Q: What does PBEsol give for ordered Ba₃Al₀.₅Ga₁.₅GeSi [No. 1]?
A: The volume per atom is 30.2 A^3/atom.

Q: What does HSE06 give for substitutional Sr on the Ba site in Ba-Rh-Ir-Sn compound BaRhIrSn₂ [No. 119] (site fraction 1/5)?
A: The energy of substitution is 0.04 eV.

Task: estimate the rev-vdW-DF2 result for a (112̄0) slab of potassium lead tin arsenide K₂PbSnAs₂ [No. 156] (slab thickness = 4.2 Å).
Answer: theoretical lowest direct band-gap energy E_dir 1.082 eV

Q: What does PBEsol give for a (1 0 0) slab of iridium germanide IrGe [No. 62] (slab thickness = 11.1 Å)?
A: The vacuum work function is 4.86 eV.